Computed values

| crystal | symmetry | functional | result |
|---|---|---|---|
| Ag₄STe₂ | No. 12 | DFT (r2SCAN) | Im ε_inter at ħω = 3 eV 8.1; Im ε_inter at ħω = 5 eV 8.1 |
| C₁₁H₁₆Cu₃N₆OS₃ | No. 2 | r²SCAN+rVV10 shifted to the HSE06 gap | index of refraction at 12° to the a-axis for a wavelength of 589 nm 1.76; RI at 589 nm (vibration direction 36° from b) 2.06; n(589 nm) nearly ⊥ ab 2.20 |
| AgBSe2 | P21 | DFT (r2SCAN) | effective mass of holes in the b direction 0.29 m0; hole effective mass at 5 degrees from the crystallographic a direction 0.90 m0; mh at 5° to the (001) plane normal 4.5 m0 |
| Ir₂LaPtY₂Zn₃ | No. 38 | DFT (r2SCAN) | width of the photon-energy range with hyperbolic dispersion 0.00 eV; interband ε2 averaged over 800–2500 nm 47 |
| AuNaNpTe₃ | No. 63 | r²SCAN+rVV10 | abs(m_spin) on Np (SOC) 3.21 Bohr magnetons |
| C₂RhSeTi₄ | No. 187 | DFT (r2SCAN) | L* (CIELAB colour) 75; a* (CIELAB colour) -2; CIE b* 4; C* value in CIELAB color space 5 |
| CuS₃ScSn | No. 11 | r²SCAN + spin-orbit coupling | r2SCAN-calculated gap including spin-orbit effects 1.04 eV |
| K2Cu3Zn(PO4)3F | P21/m | r²SCAN+U | TN 7.5 K; magnetic transition temperature (MFA) 33 K; Weiss temperature -30 K; magnon energy bandwidth 18 meV; maximum magnon velocity 5.3 km/s |
| Ba₃O₅Pt | No. 127 | DFT (r2SCAN) | ΔHf -2.2 eV atom⁻¹ |
| Al₁₂Mg₁₆Ta | No. 160 | DFT (r2SCAN) | mean Bader basin volume V_Bader of Mg 8.0 Å³; mean Bader basin volume V_Bader of Ta 27.6 Å³; mean Bader basin volume V_Bader of Al 33.4 Å³ |
| P₂Pd₄SbSr | No. 123 | DFT (r2SCAN) | worst-axis ρ0λ 15.2 ×10⁻¹⁶ Ω m² |
| Al₂NiRh | No. 51 | DFT (r2SCAN) | plasma energy ħω_p 4.90 eV; square root of the mean-square Fermi velocity 5.28 ×10⁵ m/s; interconnect figure of merit ρλ 12.0 ×10⁻¹⁶ Ω m²; smallest principal plasma frequency 4.41 eV; ωp,max 5.33 eV; resistivity–mean free path product along the best axis 9.95 ×10⁻¹⁶ Ω m² |